Relaxed structures from a DFT study of the aqueous equilibrium [In(H2O)6]³⁺ + C6H18N4 ⇌ [In(C6H18N4)(H2O)2]³⁺ + 4 H2O; ligand, in any protonation state: triethylenetetramine

They can include metastable forms and fragments. Learned potentials proposed many of the starting structures.

A dissolved species (6 C, 24 H, 1 In, 4 N and 3 O atoms, charge +3, singlet), relaxed in B3LYP-D4 in a continuum of water:
38
pbc="F F F"
In 0.465 0.868 0.092
N -0.486 0.142 -3.496
C -1.728 -0.405 -2.883
C -1.488 -1.232 -1.628
N -1.39 -0.451 -0.367
C -1.589 -1.341 0.806
C -1.259 -0.645 2.12
N 0.136 -0.144 2.119
C 1.167 -1.192 2.331
C 2.477 -0.837 1.636
N 2.227 -0.561 0.203
H -0.705 0.646 -4.363
H 0.166 -0.612 -3.746
H -2.401 0.441 -2.681
H -2.206 -1.045 -3.635
H -2.344 -1.92 -1.535
H -0.583 -1.85 -1.73
H -2.154 0.234 -0.367
H -2.632 -1.694 0.834
H -0.947 -2.222 0.663
H -1.922 0.217 2.276
H -1.416 -1.351 2.951
H 0.234 0.572 2.843
H 0.786 -2.137 1.921
H 1.34 -1.338 3.407
H 3.19 -1.665 1.761
H 2.919 0.067 2.08
H 2.018 -1.429 -0.302
H 3.055 -0.157 -0.242
O 1.779 2.431 1.192
O -1.148 2.427 0.656
O 0.669 1.784 -1.762
H 2.741 2.312 1.113
H 1.605 3.341 0.897
H -1.086 2.772 1.563
H -1.12 3.208 0.078
H 1.604 1.938 -1.967
H 0.027 0.825 -2.838

A dissolved species (6 C, 22 H, 1 In, 4 N and 2 O atoms, charge +3, singlet), relaxed in B3LYP-D4 in a continuum of water:
35
pbc="F F F"
In -0.755 -0.23 0.071
N -1.26 -0.139 -2.117
C -0.978 1.235 -2.595
C 0.396 1.675 -2.108
N 0.505 1.566 -0.63
C 1.89 1.371 -0.139
C 2.321 -0.091 -0.26
N 1.385 -0.989 0.456
C 1.605 -1.052 1.923
C 0.328 -1.446 2.654
N -0.759 -0.501 2.304
H -2.242 -0.386 -2.27
H -0.704 -0.824 -2.64
H -1.01 1.277 -3.693
H -1.762 1.896 -2.2
H 0.595 2.709 -2.426
H 1.164 1.03 -2.557
H 0.118 2.413 -0.207
H 1.916 1.696 0.91
H 2.592 2.003 -0.704
H 3.342 -0.201 0.137
H 2.336 -0.403 -1.313
H 1.466 -1.932 0.067
H 1.927 -0.058 2.264
H 2.408 -1.767 2.154
H 0.006 -2.454 2.358
H 0.509 -1.444 3.738
H -0.616 0.4 2.772
H -1.667 -0.852 2.622
O -2.66 1.01 0.322
O -1.693 -2.316 0.083
H -2.839 1.348 1.216
H -3.479 0.565 0.042
H -1.835 -2.734 -0.783
H -2.546 -2.375 0.547

A dissolved species (6 C, 24 H, 1 In, 4 N and 3 O atoms, charge +3, singlet), relaxed in B3LYP-D4 in a continuum of water:
38
pbc="F F F"
In -0.38 -0.175 0.66
N -1.549 1.744 0.205
C -0.694 2.693 -0.537
C 0.677 2.764 0.127
N 1.291 1.425 0.214
C 2.049 1.009 -0.98
C 2.43 -0.459 -0.848
N 1.231 -1.299 -0.661
C 0.575 -1.731 -1.911
C -0.798 -2.309 -1.599
N -1.619 -1.293 -0.906
H -2.4 1.534 -0.323
H -1.854 2.159 1.091
H -0.608 2.331 -1.572
H -1.144 3.696 -0.562
H 0.571 3.152 1.15
H 1.327 3.455 -0.432
H 1.922 1.405 1.019
H 2.957 1.62 -1.096
H 1.418 1.169 -1.866
H 3 -0.781 -1.733
H 3.073 -0.595 0.035
H 1.497 -2.133 -0.134
H 0.474 -0.856 -2.571
H 1.191 -2.481 -2.432
H -0.701 -3.179 -0.932
H -1.284 -2.641 -2.528
H -1.986 -0.614 -1.581
H -2.432 -1.722 -0.459
O -2.381 -0.493 1.979
O 0.042 -2.113 1.87
O 0.102 0.64 2.764
H -3.213 -0.161 1.605
H -2.556 -1.424 2.194
H -0.276 -2.925 1.439
H -0.334 -2.129 2.766
H 0.952 0.341 3.131
H -0.571 0.379 3.415

A dissolved species (6 C, 22 H, 1 In, 4 N and 2 O atoms, charge +3, singlet), relaxed in B3LYP-D4 in a continuum of water:
35
pbc="F F F"
In 0.714 0.187 0.441
N 2.938 -0.162 0.429
C 3.448 0.053 -0.947
C 2.482 -0.551 -1.96
N 1.136 0.037 -1.783
C 0.015 -0.702 -2.403
C -1.306 -0.187 -1.852
N -1.372 -0.352 -0.376
C -2.593 0.29 0.179
C -2.757 0.14 1.69
N -2.265 1.331 2.445
H 3.406 0.459 1.096
H 3.129 -1.12 0.741
H 4.442 -0.401 -1.066
H 3.541 1.137 -1.106
H 2.397 -1.637 -1.804
H 2.849 -0.376 -2.983
H 1.143 0.995 -2.151
H 0.032 -0.587 -3.497
H 0.142 -1.769 -2.166
H -2.142 -0.724 -2.326
H -1.419 0.885 -2.073
H -1.446 -1.358 -0.182
H -3.465 -0.167 -0.313
H -2.58 1.352 -0.107
H -3.819 0.019 1.938
H -2.218 -0.739 2.067
H -2.312 1.167 3.458
H -2.843 2.157 2.246
O 0.569 -1.503 1.929
O 0.224 1.856 1.529
H -1.257 1.575 2.19
H 0.354 -1.193 2.827
H -0.089 -2.191 1.726
H 0.923 2.076 2.165

A dissolved species with 12 outer waters (6 C, 46 H, 1 In, 4 N and 14 O atoms, charge +3, singlet), relaxed in B3LYP-D4 in a continuum of water:
71
pbc="F F F"
In 0.611 0.106 -0.266
N 0.305 0.117 -2.495
C 0.526 1.49 -2.992
C 1.829 2.036 -2.423
N 1.844 1.961 -0.944
C 3.196 1.856 -0.36
C 3.707 0.416 -0.418
N 2.779 -0.507 0.267
C 2.935 -0.52 1.739
C 1.637 -0.907 2.437
N 0.546 -0.018 1.99
H -0.628 -0.22 -2.759
H 0.975 -0.538 -2.92
H 0.572 1.506 -4.091
H -0.326 2.109 -2.677
H 1.978 3.076 -2.752
H 2.667 1.439 -2.81
H 1.366 2.788 -0.57
H 3.136 2.201 0.682
H 3.902 2.516 -0.889
H 4.711 0.367 0.034
H 3.797 0.084 -1.462
H 2.929 -1.46 -0.1
H 3.231 0.487 2.068
H 3.738 -1.215 2.03
H 1.356 -1.94 2.191
H 1.779 -0.838 3.526
H 0.646 0.927 2.381
H -0.363 -0.372 2.297
O -1.358 1.21 -0.135
O -0.143 -1.999 -0.201
H -1.649 1.44 0.789
H -2.108 0.655 -0.502
H -0.294 -2.444 -1.077
H -1 -2.082 0.301
O -2.086 1.885 2.386
H -1.25 2.357 2.627
H -2.795 2.544 2.446
O 0.394 2.978 2.54
H 0.269 3.425 1.669
H 0.66 3.673 3.16
O -3.303 -0.414 -0.909
H -4.215 -0.059 -0.776
H -3.155 -1.096 -0.211
O -2.489 -2.117 1.069
H -2.508 -1.616 1.936
H -2.875 -2.987 1.246
O -2.574 -0.673 3.302
H -2.407 0.269 3.074
H -1.934 -0.904 4.013
O -5.798 0.68 -0.597
H -6.504 0.175 -1.031
H -6.08 0.745 0.33
O -0.821 -1.463 5.297
H -0.83 -0.893 6.083
H 0.107 -1.472 5.015
O -2.327 -1.189 -3.294
H -2.992 -1.256 -3.995
H -2.811 -0.928 -2.468
O -0.592 -3.118 -2.613
H -0.953 -4.016 -2.644
H -1.304 -2.512 -2.952
O 1.926 -2.324 -3.288
H 1.03 -2.724 -3.178
H 2.249 -2.633 -4.147
O -0.214 3.866 -0.009
H -0.835 3.16 -0.272
H -0.668 4.703 -0.189
O 3.277 -3.094 -1.017
H 2.812 -2.876 -1.861
H 2.769 -3.825 -0.635

A dissolved species with 12 outer waters (6 C, 48 H, 1 In, 4 N and 15 O atoms, charge +3, singlet), relaxed in B3LYP-D4 in a continuum of water:
74
pbc="F F F"
In 0.392 0.81 -0.9
N -0.493 2.699 -1.845
C 0.498 3.392 -2.686
C 1.847 3.425 -1.973
N 2.29 2.064 -1.621
C 3.003 1.359 -2.698
C 3.117 -0.119 -2.352
N 1.79 -0.704 -2.114
C 1.044 -1.094 -3.322
C -0.348 -1.555 -2.912
N -1.039 -0.49 -2.158
H -1.342 2.472 -2.384
H -0.787 3.302 -1.072
H 0.577 2.847 -3.638
H 0.179 4.421 -2.913
H 1.757 4.002 -1.041
H 2.593 3.928 -2.61
H 2.909 2.117 -0.806
H 4.009 1.785 -2.842
H 2.448 1.493 -3.637
H 3.644 -0.652 -3.161
H 3.704 -0.24 -1.43
H 1.896 -1.544 -1.539
H 0.975 -0.228 -3.997
H 1.565 -1.903 -3.859
H -0.269 -2.437 -2.261
H -0.925 -1.843 -3.803
H -1.526 0.141 -2.801
H -1.77 -0.901 -1.565
O -1.544 1.09 0.392
O 0.858 -0.739 0.719
O 0.937 2.157 0.94
H -2.418 1.034 -0.066
H -1.575 0.428 1.128
H 1.024 -1.668 0.394
H 0.134 -0.801 1.399
H 1.911 2.186 1.136
H 0.504 1.86 1.755
O -3.23 -2.678 1.844
H -3.785 -2.314 2.584
H -3.094 -3.616 2.046
O -4.475 -1.51 3.945
H -5.192 -0.894 3.728
H -3.74 -0.945 4.281
O 3.376 -0.532 1.878
H 2.446 -0.57 1.548
H 3.309 -0.611 2.842
O -3.393 -1.857 -0.76
H -3.897 -2.498 -1.282
H -3.396 -2.201 0.166
O 1.635 -3.105 -0.233
H 1.153 -3.921 -0.035
H 2.539 -3.206 0.159
O -2.226 -0.102 4.77
H -2.311 0.839 4.986
H -1.797 -0.524 5.557
O 4.118 -3.008 0.873
H 4.82 -2.909 0.212
H 3.978 -2.103 1.241
O -3.932 0.776 -0.899
H -4.753 1.041 -0.459
H -3.898 -0.215 -0.857
O -1.272 -0.805 2.305
H -1.505 -0.505 3.216
H -1.886 -1.553 2.113
O -1.059 -1.419 6.854
H -1.485 -1.271 7.714
H -0.129 -1.18 7.001
O 3.614 2.087 1.129
H 4.081 2.648 1.766
H 3.695 1.161 1.465
O -2.918 1.719 -3.271
H -3.434 1.439 -2.48
H -3.523 2.253 -3.805

A dissolved species (6 C, 18 H and 4 N atoms, singlet), relaxed in B3LYP-D4 in a continuum of water:
28
pbc="F F F"
N 0.466 3.113 -0.196
C -0.947 2.889 0.122
C -1.4 1.428 0.161
N -1.314 0.79 -1.15
C -1.76 -0.602 -1.192
C -0.936 -1.588 -0.357
N 0.457 -1.611 -0.791
C 1.382 -2.293 0.111
C 1.754 -1.431 1.317
N 2.395 -0.183 0.893
H 0.688 2.786 -1.138
H 1.063 2.584 0.444
H -1.557 3.439 -0.614
H -1.154 3.338 1.108
H -0.805 0.903 0.938
H -2.453 1.391 0.494
H -0.346 0.82 -1.475
H -1.746 -0.931 -2.246
H -2.812 -0.647 -0.86
H -0.967 -1.292 0.702
H -1.413 -2.591 -0.411
H 0.519 -2.018 -1.723
H 2.298 -2.522 -0.457
H 0.976 -3.259 0.481
H 0.85 -1.256 1.934
H 2.456 -2.001 1.948
H 1.762 0.315 0.263
H 2.545 0.43 1.695

A dissolved species (6 C, 18 H and 4 N atoms, singlet), relaxed in B3LYP-D4 in a continuum of water:
28
pbc="F F F"
N -0.205 -0.349 -2.543
C -1.172 0.717 -2.265
C -0.464 1.984 -1.789
N 0.311 1.759 -0.571
C -0.469 1.709 0.661
C 0.38 1.215 1.838
N 0.944 -0.126 1.702
C -0.034 -1.206 1.626
C 0.636 -2.561 1.431
N 1.346 -2.623 0.147
H 0.36 -0.504 -1.705
H -0.687 -1.228 -2.734
H -1.929 0.418 -1.513
H -1.726 0.953 -3.188
H -1.223 2.786 -1.664
H 0.234 2.318 -2.574
H 1.036 2.471 -0.486
H -0.906 2.696 0.925
H -1.321 1.03 0.508
H -0.235 1.248 2.754
H 1.214 1.921 1.993
H 1.53 -0.159 0.867
H -0.614 -1.223 2.564
H -0.77 -1.065 0.806
H -0.138 -3.347 1.534
H 1.371 -2.722 2.237
H 0.675 -2.609 -0.624
H 1.856 -3.503 0.065

A dissolved species (6 C, 18 H and 4 N atoms, singlet), relaxed in B3LYP-D4 in a continuum of water:
28
pbc="F F F"
N -0.251 -0.291 -2.8
C -1.216 0.769 -2.498
C -0.509 2.026 -1.993
N 0.265 1.775 -0.779
C -0.515 1.695 0.451
C 0.332 1.167 1.615
N 0.898 -0.168 1.438
C -0.078 -1.241 1.266
C 0.603 -2.604 1.239
N 1.257 -2.91 2.515
H 0.301 -0.485 -1.962
H -0.736 -1.158 -3.035
H -1.975 0.454 -1.755
H -1.768 1.027 -3.417
H -1.268 2.824 -1.852
H 0.19 2.377 -2.77
H 0.99 2.485 -0.678
H -0.951 2.676 0.741
H -1.368 1.02 0.281
H -0.287 1.169 2.529
H 1.166 1.869 1.795
H 1.522 -0.155 0.629
H -0.786 -1.199 2.113
H -0.679 -1.138 0.34
H 1.306 -2.625 0.379
H -0.16 -3.374 1.038
H 1.953 -2.19 2.719
H 1.764 -3.793 2.452

A dissolved species (6 C, 18 H and 4 N atoms, singlet), relaxed in B3LYP-D4 in a continuum of water:
28
pbc="F F F"
N -0.032 -4.142 -0.925
C 1.183 -3.558 -0.347
C 0.862 -2.63 0.83
N 0 -1.486 0.54
C 0.477 -0.576 -0.498
C -0.382 0.681 -0.563
N -0.326 1.433 0.685
C -1.278 2.535 0.782
C -0.875 3.752 -0.06
N 0.418 4.352 0.279
H 0.212 -4.807 -1.66
H -0.591 -3.418 -1.382
H 1.79 -3.008 -1.094
H 1.819 -4.377 0.03
H 0.377 -3.22 1.627
H 1.815 -2.252 1.24
H -0.944 -1.804 0.315
H 1.517 -0.297 -0.255
H 0.496 -1.035 -1.507
H -0.023 1.309 -1.395
H -1.427 0.391 -0.821
H -0.476 0.78 1.453
H -2.303 2.227 0.477
H -1.334 2.841 1.841
H -0.858 3.473 -1.128
H -1.659 4.52 0.044
H 1.142 3.632 0.245
H 0.403 4.682 1.246

A dissolved species with 12 outer waters (6 C, 42 H, 4 N and 12 O atoms, singlet), relaxed in B3LYP-D4 in a continuum of water:
64
pbc="F F F"
N -1.575 0.424 -2.602
C -2.021 1.821 -2.629
C -1.061 2.753 -1.893
N -0.834 2.372 -0.492
C -2.027 2.451 0.362
C -1.722 2.066 1.812
N -1.237 0.695 2
C -2.224 -0.369 1.788
C -1.546 -1.732 1.691
N -0.736 -1.859 0.467
H -1.538 0.082 -1.64
H -2.247 -0.175 -3.091
H -3.042 1.936 -2.22
H -2.069 2.152 -3.679
H -1.464 3.783 -1.971
H -0.082 2.742 -2.398
H -0.12 2.995 -0.105
H -2.461 3.471 0.352
H -2.798 1.779 -0.044
H -2.633 2.204 2.415
H -0.962 2.754 2.218
H -0.467 0.551 1.349
H -2.928 -0.37 2.637
H -2.823 -0.202 0.872
H -2.323 -2.515 1.752
H -0.88 -1.87 2.556
H -1.342 -2.027 -0.339
H -0.112 -2.667 0.549
O 2.304 1.247 1.815
H 1.805 0.83 1.066
H 1.769 1.029 2.612
O 2.655 -0.644 -2.055
H 3.348 0.023 -2.172
H 2.011 -0.247 -1.401
O 3.981 -0.968 2.2
H 3.522 -0.114 2.025
H 3.34 -1.439 2.777
O 1.619 3.867 1.167
H 0.906 4.113 1.774
H 1.867 2.951 1.436
O 0.891 0.214 -0.274
H 0.317 -0.581 -0.02
H 0.239 0.96 -0.452
O 0.607 0.372 3.89
H -0.213 0.505 3.29
H 0.424 0.82 4.729
O -3.11 -1.807 -4.341
H -3.375 -2.487 -3.703
H -2.194 -2.06 -4.611
O 1.829 -2.059 3.653
H 1.911 -2.486 4.519
H 1.336 -1.214 3.815
O 0.658 -0.19 -4.039
H -0.122 0.085 -3.453
H 1.392 -0.379 -3.417
O 3.625 -2.471 -0.11
H 3.31 -1.864 -0.816
H 3.815 -1.888 0.664
O -0.515 -2.357 -5.139
H -0.153 -3.158 -4.732
H -0.008 -1.603 -4.727
O 1.594 -3.736 1.367
H 2.275 -3.335 0.78
H 1.612 -3.173 2.169

A dissolved species (6 C, 24 H, 1 In, 4 N and 3 O atoms, charge +3, singlet), relaxed in B3LYP-D4 in a continuum of water:
38
pbc="F F F"
In -0.422 0.677 -0.303
N -1.897 1.162 -1.971
C -2.069 -0.02 -2.852
C -1.988 -1.313 -2.042
N -0.704 -1.346 -1.317
C -0.538 -2.378 -0.278
C 0.73 -2.084 0.514
N 0.68 -0.749 1.169
C 2.012 -0.394 1.722
C 2.012 0.755 2.72
N 2.083 2.105 2.093
H -1.591 1.974 -2.513
H -2.789 1.422 -1.541
H -3.03 0.026 -3.383
H -1.263 -0.001 -3.6
H -2.085 -2.18 -2.713
H -2.801 -1.359 -1.301
H 0.053 -1.449 -2.002
H -0.467 -3.382 -0.725
H -1.423 -2.357 0.375
H 1.599 -2.09 -0.162
H 0.888 -2.865 1.273
H 0.027 -0.818 1.958
H 2.694 -0.186 0.884
H 2.406 -1.275 2.252
H 1.119 0.732 3.36
H 2.894 0.653 3.365
H 1.213 2.327 1.498
H 2.162 2.832 2.815
O -0.114 2.499 0.643
O -2.215 0.296 1.118
O 1.452 1.002 -1.601
H 2.912 2.19 1.492
H 0.007 3.204 -0.012
H -2.769 -0.469 0.885
H -2.826 1.049 1.181
H 1.958 0.198 -1.809
H 2.089 1.612 -1.193

A dissolved species (6 C, 22 H, 1 In, 4 N and 2 O atoms, charge +3, singlet), relaxed in B3LYP-D4 in a continuum of water:
35
pbc="F F F"
In 0.676 -0.471 0.331
N 1.277 0.998 1.926
C 0.07 1.3 2.734
C -1.105 1.599 1.812
N -1.348 0.475 0.873
C -2.005 0.861 -0.398
C -1.017 1.504 -1.377
N 0.22 0.706 -1.585
C 0.217 -0.261 -2.709
C -0.434 -1.591 -2.335
N 0.179 -2.144 -1.103
H 2.025 0.619 2.514
H 1.648 1.854 1.5
H -0.142 0.422 3.361
H 0.249 2.161 3.394
H -0.885 2.5 1.222
H -2.009 1.797 2.406
H -1.922 -0.231 1.341
H -2.446 -0.048 -0.825
H -2.823 1.573 -0.208
H -0.701 2.485 -0.998
H -1.527 1.666 -2.339
H 0.993 1.358 -1.735
H 1.268 -0.431 -2.986
H -0.304 0.167 -3.579
H -1.508 -1.464 -2.147
H -0.318 -2.295 -3.17
H 1.048 -2.641 -1.323
H -0.443 -2.83 -0.666
O 2.884 -0.662 -0.131
O 0.8 -2.002 2.014
H 3.105 -1.18 -0.924
H 3.424 -1.033 0.588
H 0.191 -1.828 2.753
H 0.661 -2.933 1.769

A dissolved species (6 C, 24 H, 1 In, 4 N and 3 O atoms, charge +3, singlet), relaxed in B3LYP-D4 in a continuum of water:
38
pbc="F F F"
In 0.711 0.25 -0.19
N 0.483 -1.463 -1.693
C -0.442 -2.487 -1.168
C -0.104 -2.773 0.291
N -0.14 -1.534 1.093
C -1.467 -1.162 1.613
C -1.394 0.232 2.222
N -0.915 1.214 1.231
C -1.972 1.79 0.374
C -1.345 2.543 -0.789
N -0.48 1.632 -1.569
H 1.409 -1.869 -1.86
H 0.16 -1.106 -2.596
H -1.466 -2.098 -1.262
H -0.376 -3.418 -1.751
H -0.802 -3.522 0.698
H 0.914 -3.185 0.36
H 0.499 -1.636 1.885
H -1.803 -1.884 2.374
H -2.188 -1.187 0.784
H -2.381 0.523 2.615
H -0.683 0.231 3.062
H -0.452 1.98 1.724
H -2.598 0.968 -0.004
H -2.616 2.467 0.958
H -2.134 2.972 -1.424
H -0.72 3.367 -0.416
H 0.154 2.163 -2.172
H -1.051 1.055 -2.195
O 2.612 -0.67 0.75
O 1.821 2.114 0.599
O 2.446 0.82 -1.786
H 2.805 -1.578 0.46
H 3.431 -0.168 0.602
H 2.656 2.254 0.122
H 2.053 2.096 1.543
H 3.195 0.203 -1.767
H 2.182 0.869 -2.72

A dissolved species (6 C, 24 H, 1 In, 4 N and 3 O atoms, charge +3, singlet), relaxed in B3LYP-D4 in a continuum of water:
38
pbc="F F F"
In 0.773 -0.198 0.583
N -0.038 -2.295 0.239
C -0.943 -2.606 1.368
C -1.905 -1.445 1.596
N -1.182 -0.159 1.77
C -1.932 1.031 1.303
C -1.904 1.133 -0.217
N -0.517 1.194 -0.748
C -0.522 1.067 -2.228
C 0.752 1.533 -2.918
N 1.821 0.497 -2.984
H 0.722 -2.978 0.178
H -0.542 -2.339 -0.652
H -1.521 -3.522 1.171
H -0.324 -2.779 2.26
H -2.569 -1.351 0.725
H -2.533 -1.645 2.477
H -0.947 -0.039 2.758
H -2.979 0.987 1.642
H -1.465 1.918 1.755
H -2.464 2.027 -0.533
H -2.392 0.259 -0.673
H -0.143 2.122 -0.519
H -0.755 0.024 -2.491
H -1.34 1.692 -2.621
H 0.507 1.812 -3.951
H 1.176 2.416 -2.419
H 1.495 -0.339 -3.484
H 2.634 0.854 -3.499
O 1.384 1.817 1.541
O 1.835 -0.963 2.498
O 2.536 -0.166 -0.519
H 2.332 2 1.429
H 1.217 1.888 2.496
H 1.851 -1.926 2.624
H 2.764 -0.679 2.543
H 2.157 0.193 -2.005
H 2.963 -1.036 -0.496

A dissolved species with 12 outer waters (6 C, 48 H, 1 In, 4 N and 15 O atoms, charge +3, singlet), relaxed in B3LYP-D4 in a continuum of water:
74
pbc="F F F"
In -0.615 -0.043 0.331
N -0.915 -2.137 -0.55
C -1.745 -2.988 0.319
C -1.332 -2.794 1.774
N -1.415 -1.374 2.155
C -2.742 -0.923 2.592
C -2.747 0.596 2.683
N -2.354 1.204 1.401
C -3.451 1.34 0.427
C -2.891 1.792 -0.913
N -1.877 0.833 -1.392
H 0.015 -2.546 -0.671
H -1.334 -2.061 -1.485
H -2.796 -2.698 0.173
H -1.647 -4.05 0.047
H -1.963 -3.416 2.429
H -0.289 -3.117 1.905
H -0.739 -1.187 2.898
H -3.006 -1.356 3.571
H -3.489 -1.271 1.864
H -3.743 0.95 2.997
H -2.02 0.919 3.442
H -1.973 2.133 1.599
H -3.949 0.364 0.318
H -4.201 2.064 0.785
H -3.71 1.897 -1.641
H -2.411 2.774 -0.801
H -1.254 1.289 -2.061
H -2.317 0.055 -1.901
O 1.249 -0.793 1.385
O 0.397 1.987 0.489
O 0.948 -0.103 -1.462
H 1.873 -1.39 0.899
H 1.801 -0.175 1.927
H 1.391 1.988 0.458
H 0.127 2.539 1.278
H 1.881 -0.072 -1.162
H 0.901 0.6 -2.165
O 0.978 1.755 -3.407
H 0.322 1.635 -4.11
H 0.68 2.55 -2.891
O 1.282 -2.119 -3.327
H 0.52 -2.189 -3.922
H 1.026 -1.448 -2.65
O 0.697 1.804 4.432
H 1.038 2.231 5.232
H 1.495 1.519 3.927
O 2.76 0.933 2.841
H 3.043 1.452 2.049
H 3.569 0.568 3.231
O 3.794 -0.091 -1.103
H 3.728 -0.141 -2.086
H 3.665 -1.001 -0.747
O 3.089 2.029 0.4
H 3.409 1.299 -0.191
H 3.536 2.839 0.113
O 3.233 -0.045 -3.838
H 2.659 -0.839 -3.853
H 2.592 0.69 -3.768
O 1.861 -4.167 -1.607
H 1.573 -3.517 -2.295
H 1.048 -4.59 -1.293
O -0.511 3.347 2.575
H -0.224 4.27 2.639
H -0.087 2.874 3.34
O 3.001 -2.427 0.12
H 2.587 -3.115 -0.467
H 3.59 -2.907 0.721
O -2.622 -1.635 -2.958
H -3.487 -2.073 -2.935
H -2.406 -1.565 -3.901
O 0.088 3.672 -1.728
H 0.155 3.13 -0.909
H 0.659 4.44 -1.574

A dissolved species with 12 outer waters (6 C, 48 H, 1 In, 4 N and 15 O atoms, charge +3, singlet), relaxed in B3LYP-D4 in a continuum of water:
74
pbc="F F F"
In -0.562 0.416 0.359
N -1.616 -1.503 -0.252
C -2.526 -1.886 0.847
C -3.325 -0.677 1.323
N -2.432 0.449 1.687
C -3.019 1.796 1.515
C -3.164 2.148 0.038
N -1.907 1.987 -0.742
C -2.25 1.859 -2.182
C -1.102 2.006 -3.17
N -0.277 0.779 -3.329
H -0.902 -2.223 -0.392
H -2.113 -1.401 -1.143
H -3.222 -2.677 0.528
H -1.913 -2.285 1.668
H -3.994 -0.346 0.517
H -3.951 -0.956 2.184
H -2.132 0.333 2.657
H -4.011 1.855 1.99
H -2.358 2.511 2.023
H -3.529 3.183 -0.051
H -3.921 1.5 -0.424
H -1.352 2.848 -0.627
H -2.763 0.897 -2.331
H -2.973 2.653 -2.431
H -1.537 2.237 -4.152
H -0.434 2.832 -2.892
H -0.863 -0.075 -3.466
H 0.349 0.866 -4.135
O 0.247 2.033 1.701
O 0.61 -1.024 1.723
O 1.011 0.583 -1.009
H 1.23 2.16 1.659
H 0.004 1.962 2.67
H 0.723 -1.874 1.222
H 1.538 -0.696 1.878
H 0.321 0.617 -2.46
H 1.689 -0.118 -0.905
O 0.089 -3.552 -2.631
H 0.436 -3.41 -1.718
H 0.874 -3.556 -3.2
O -0.067 4.315 -0.031
H -0.061 3.741 0.759
H 0.703 3.982 -0.541
O 1.006 -3.074 -0.04
H 1.832 -2.587 -0.29
H 1.29 -3.933 0.352
O -0.47 1.778 4.244
H 0.213 2.039 4.88
H -0.553 0.795 4.33
O 3.155 -0.186 1.909
H 3.707 -0.381 2.681
H 3.183 0.794 1.782
O 3.013 -1.365 -0.59
H 3.284 -1.002 0.281
H 3.83 -1.472 -1.13
O 2.126 2.95 -1.138
H 1.717 2.028 -1.164
H 2.672 3.035 -1.933
O 2.902 2.464 1.388
H 3.302 3.206 1.865
H 2.81 2.745 0.441
O 1.663 -5.499 1.092
H 1.905 -6.176 0.44
H 2.422 -5.465 1.697
O 5.279 -1.643 -2.148
H 5.585 -2.559 -2.25
H 5.147 -1.331 -3.057
O -0.797 -0.92 4.1
H -0.254 -1.097 3.297
H -0.433 -1.487 4.796
O -1.755 -1.643 -3.33
H -2.235 -1.954 -4.111
H -1.094 -2.352 -3.127
